Computed values

formula  functional  remark  separation energy per unit area with respect to the crystal's relaxed free surfaces [J/m²]  perfect-crystal cleavage energy for the planes of the boundary [J/m²]
hcp Hf (30$\bar{3}$4)[1$\bar{2}$10] symmetric tilt grain boundary  r²SCAN  not checked against measurements  3.22  4.01